Calculated properties

compound, case, theory, remark, result
gaseous Ru(PF3)4⁺, cation of: tetrakis(trifluorophosphine)ruthenium, ωB97M-V//ωB97X-D3(BJ), -, multiplicity of the electronic ground state 2
gaseous Cu(NH2)2⁺, "rearranged, cation of: diamidocopper", ωB97M-V//ωB97X-D3(BJ), -, multiplicity of the electronic ground state 1
gaseous RuBr, name: ruthenium monobromide, ωB97M-V//ωB97X-D3(BJ), -, multiplicity of the electronic ground state 4
gaseous MoO2, name: molybdenum dioxide, ωB97M-V//ωB97X-D3(BJ), -, multiplicity of the electronic ground state 3
gaseous Mo(EtCp)(CO)(NO), name: carbonyl(ethylcyclopentadienyl)(nitrosyl)molybdenum, ωB97M-V//ωB97X-D3(BJ), -, multiplicity of the electronic ground state 1
gaseous RuH2F2, name: difluorodihydridoruthenium, ωB97M-V//ωB97X-D3(BJ), -, multiplicity of the electronic ground state 3
gaseous Re(O)Me, name: methyloxorhenium, ωB97M-V//ωB97X-D3(BJ), -, multiplicity of the electronic ground state 3
gaseous Ru(CO)3, -, ωB97M-V//PBE0-D3(BJ), -, ground-state spin multiplicity (2S+1) 1
gaseous NiO(OH), name: hydroxooxonickel, ωB97M-V//ωB97X-D3(BJ), -, multiplicity of the electronic ground state 4
gaseous Os(OH)4⁺, cation of: tetrahydroxoosmium, ωB97M-V//ωB97X-D3(BJ), -, multiplicity of the electronic ground state 2
gaseous Rh(MeCp)2⁺, cation of: bis(methylcyclopentadienyl)rhodium, ωB97M-V//ωB97X-D3(BJ), -, multiplicity of the electronic ground state 1
gaseous NiF2, -, ωB97M-V//PBE0-D3(BJ), -, ground-state spin multiplicity (2S+1) 3
gaseous Rh(SiH3)(CO)⁺, cation of: carbonyl(silyl)rhodium, ωB97M-V//ωB97X-D3(BJ), -, multiplicity of the electronic ground state 2
gaseous VBr2, name: vanadium dibromide, ωB97M-V//ωB97X-D3(BJ), -, multiplicity of the electronic ground state 4
gaseous RuI2(CO)⁺, cation of: carbonyldiiodoruthenium, ωB97M-V//ωB97X-D3(BJ), a ground state's spin is unsure, multiplicity of the electronic ground state 2
gaseous HfHF2⁻, anion of: difluorohydridohafnium, ωB97M-V//ωB97X-D3(BJ), -, multiplicity of the electronic ground state 1
gaseous AuO, name: gold monoxide, ωB97M-V//ωB97X-D3(BJ), -, multiplicity of the electronic ground state 2
gaseous Ru(CH2CHCH2)2, -, ωB97M-V//ωB97X-D3(BJ), -, ground-state spin multiplicity (2S+1) 1
gaseous Zr(SH)2⁺, cation of: bis(sulfanyl)zirconium, ωB97M-V//ωB97X-D3(BJ), -, multiplicity of the electronic ground state 2
gaseous FeH⁺, cation of: iron monohydride, ωB97M-V//ωB97X-D3(BJ), -, multiplicity of the electronic ground state 5
gaseous Ru(CO)(NH3)⁻, anion of: ammine(carbonyl)ruthenium, ωB97M-V//ωB97X-D3(BJ), -, multiplicity of the electronic ground state 2
gaseous HfHF, name: fluorohydridohafnium, ωB97M-V//ωB97X-D3(BJ), spin-contaminated, multiplicity of the electronic ground state 1
gaseous MoF4(NH2)⁻, anion of: amidotetrafluoromolybdenum, ωB97M-V//ωB97X-D3(BJ), -, multiplicity of the electronic ground state 3
gaseous PdBr⁻, anion of: palladium monobromide, ωB97M-V//ωB97X-D3(BJ), -, multiplicity of the electronic ground state 1
gaseous Nb(OMe)3⁻, anion of: trimethoxoniobium, ωB97M-V//ωB97X-D3(BJ), -, multiplicity of the electronic ground state 2
gaseous CS, name: carbon monosulfide, ωB97M-V//ωB97X-D3(BJ), -, multiplicity of the electronic ground state 1
gaseous VH3⁺, "rearranged, cation of: vanadium trihydride", ωB97M-V//ωB97X-D3(BJ), -, multiplicity of the electronic ground state 4
gaseous PtOCl2⁺, cation of: dichlorooxoplatinum, ωB97M-V//ωB97X-D3(BJ), -, multiplicity of the electronic ground state 2
gaseous MnS⁻, anion of: manganese monosulfide, ωB97M-V//ωB97X-D3(BJ), a ground state's spin is unsure, multiplicity of the electronic ground state 7
gaseous Ge(dmp)2, dmp: 3-dimethylaminopropyl, ωB97M-V//PBE0-D3(BJ), -, ground-state spin multiplicity (2S+1) 1
gaseous NbH4⁻, anion of: niobium tetrahydride, ωB97M-V//ωB97X-D3(BJ), -, multiplicity of the electronic ground state 3
gaseous OF⁺, cation of: oxygen monofluoride, ωB97M-V//ωB97X-D3(BJ), -, multiplicity of the electronic ground state 3